Simulation summary

Formula	Space group	Theory	Result
Zn4SiS6	Cc	r2SCAN meta-GGA	elastic constant (C46) -2.9 GPa
F₆Mn₃S₂Si	C2	r2SCAN+U and HSE06	elastic constant (C46) 3.5 GPa
CoP₃Si₃	P2₁	r2SCAN meta-GGA	elastic constant (C44) 88.3 GPa; elastic constant (C55) 111 GPa; elastic constant (C66) 73.2 GPa; elastic constant (C15) -0.8 GPa; elastic constant (C25) -3.6 GPa; elastic constant (C35) -0.5 GPa
MgGa2TiO6	R3	r2SCAN meta-GGA	elastic constant (C11) 357 GPa; elastic constant (C12) 169 GPa; elastic constant (C13) 119 GPa; elastic constant (C33) 330 GPa; elastic constant (C44) 80.6 GPa; elastic constant (C14) 21.3 GPa
lithium zinc germanate (Li₂ZnGeO₄)	Pc	r2SCAN meta-GGA	elastic constant (C11) 157 GPa; elastic constant (C12) 55.6 GPa; elastic constant (C13) 53.4 GPa; elastic constant (C22) 167 GPa; elastic constant (C23) 69.6 GPa; elastic constant (C33) 139 GPa
thallium pentasulfide (Tl₂S₅)	P2₁2₁2₁	r2SCAN+rVV10 and r2SCAN	elastic constant (C11) 32.7 GPa; elastic constant (C12) 10.1 GPa; elastic constant (C13) 13.2 GPa; elastic constant (C22) 33.3 GPa; elastic constant (C23) 15.6 GPa; elastic constant (C33) 34.4 GPa
CaO₈V₂Zr	I-4m2	r2SCAN meta-GGA	elastic constant (C11) 262 GPa; elastic constant (C12) 54.9 GPa; elastic constant (C13) 91.6 GPa; elastic constant (C33) 351 GPa; elastic constant (C44) 48.3 GPa; elastic constant (C66) 22.1 GPa
tribarium silicate (Ba₃SiO₅)	P-43m	r2SCAN meta-GGA	elastic constant (C11) 114 GPa; elastic constant (C12) 65.4 GPa; elastic constant (C44) 37.3 GPa
Nb₂PtRuSn₂	I-42d	r2SCAN meta-GGA	elastic constant (C11) 260 GPa; elastic constant (C12) 129 GPa; elastic constant (C13) 129 GPa; elastic constant (C33) 262 GPa; elastic constant (C44) 73.4 GPa; elastic constant (C66) 71.2 GPa
InS₆ScY₂	R3	r2SCAN meta-GGA	elastic constant (C15) 3.2 GPa
Ca₂Sb₂Zn	Cmc2₁	r2SCAN+rVV10 and r2SCAN	elastic constant (C11) 106 GPa; elastic constant (C12) 35.4 GPa; elastic constant (C13) 29.8 GPa; elastic constant (C22) 78.8 GPa; elastic constant (C23) 26.6 GPa; elastic constant (C33) 36.6 GPa
As₄Cd₂GeSi	I-4	r2SCAN+rVV10 and r2SCAN	elastic constant (C16) 0.4 GPa
Li₂O₆TeZr	R3	r2SCAN meta-GGA	elastic constant (C15) 13.8 GPa
half-Heusler PtSbSc	-	r2SCAN meta-GGA	elastic constant (C11) 191 GPa; elastic constant (C12) 91.1 GPa; elastic constant (C44) 68.5 GPa
Ca4LaO(BO3)3	Cm	r2SCAN meta-GGA	elastic constant (C11) 159 GPa; elastic constant (C12) 69.2 GPa; elastic constant (C13) 84.0 GPa; elastic constant (C22) 165 GPa; elastic constant (C23) 67.2 GPa; elastic constant (C33) 160 GPa
CdCu₂S₂Se₂Si	C2	r2SCAN meta-GGA	elastic constant (C11) 108 GPa; elastic constant (C12) 62.4 GPa; elastic constant (C13) 47.3 GPa; elastic constant (C22) 101 GPa; elastic constant (C23) 64.7 GPa; elastic constant (C33) 111 GPa
MgRh2SnO6	R3	r2SCAN meta-GGA	elastic constant (C11) 331 GPa; elastic constant (C12) 158 GPa; elastic constant (C13) 157 GPa; elastic constant (C33) 254 GPa; elastic constant (C44) 119 GPa; elastic constant (C14) -17.5 GPa
FNa₅O₁₆Si₄Tb₄	I-4	r2SCAN meta-GGA	elastic constant (C16) -6.0 GPa
InLiMo₃O₈	P3m1	r2SCAN+U	elastic constant (C11) 373 GPa; elastic constant (C12) 143 GPa; elastic constant (C13) 118 GPa; elastic constant (C33) 253 GPa; elastic constant (C44) 77.5 GPa; elastic constant (C14) -10.4 GPa
AgGaSeS	Cc	r2SCAN meta-GGA	elastic constant (C46) -2.3 GPa
SrCa2WN4	Pmn21	r2SCAN meta-GGA	elastic constant (C11) 142 GPa; elastic constant (C12) 98.3 GPa; elastic constant (C13) 81.1 GPa; elastic constant (C22) 123 GPa; elastic constant (C23) 62.7 GPa; elastic constant (C33) 82.3 GPa
CH₃NH₃AsO₂·H₂O	P2₁	r2SCAN+rVV10 and r2SCAN	elastic constant (C11) 25.6 GPa; elastic constant (C12) 19.0 GPa; elastic constant (C13) 17.3 GPa; elastic constant (C22) 56.7 GPa; elastic constant (C23) 16.5 GPa; elastic constant (C33) 28.6 GPa
B₂K₃O₁₂Ta₃	P-62m	r2SCAN meta-GGA	elastic constant (C11) 326 GPa; elastic constant (C12) 121 GPa; elastic constant (C13) 65.3 GPa; elastic constant (C33) 343 GPa; elastic constant (C44) 26.4 GPa
K₂Mn₂O₁₅Si₄Zn₄	Imm2	r2SCAN+U and HSE06	elastic constant (C11) 156 GPa; elastic constant (C12) 88.5 GPa; elastic constant (C13) 86.1 GPa; elastic constant (C22) 170 GPa; elastic constant (C23) 64.5 GPa; elastic constant (C33) 147 GPa